Computed values

gaseous HfF2Cl⁻, singlet, anion of: chlorodifluorohafnium
functional: ωB97X-D3(BJ)
Hf-F distance (center to ligand): 1.935 Å
Hf-Cl distance: 2.413 Å
Cl-Hf-F angle: 123 degrees
F-Hf-F angle: 114 degrees

the gas-phase silylation HfF4 + SiH4 → Hf(SiH3)F3 + HF
functional: ωB97X-D3(BJ)
Hf-F distance (reacting bond in the first reactant): 1.90 Å
Hf-F Mayer bond order (reacting bond in the first reactant): 0.98
Hirshfeld charge on the Hf in the first reactant: 1.07 e
H-Si distance (reacting bond in the second reactant): 1.48 Å
H-Si Mayer bond order (reacting bond in the second reactant): 0.96